formula & system & theory & remark & parent-crystal ΔE vs. bulk monoclinic (P21/c) [meV per cation] \\
\hline
a free-standing (111) film of 5 cation layers cut from polar orthorhombic (Pca21) HfO2 & polar axis c, with 3 NH3 taken up on each face per 45 Å² cell & LDA on r2SCAN+rVV10 geometries & not checked against measurements & 48.6 \\
freestanding Hf0.5Zr0.5O2 membrane with (010) faces and 2 cation layers, derived from the polar oIII polymorph (Pca2_1) & polar axis c, Hf and Zr in alternate planes, in-plane lattice relaxed, with areas as cut, bare & LDA on r2SCAN+rVV10 geometries & not checked against measurements & 43.3 \\
freestanding ZrO2 membrane with (101) faces and 12 cation layers, derived from the polar oIII polymorph (Pca2_1) & without surface passivation, polar axis along [001], surfaces designated by the film's polarization as cut & r2SCAN+rVV10 & not checked against measurements & 34.8 \\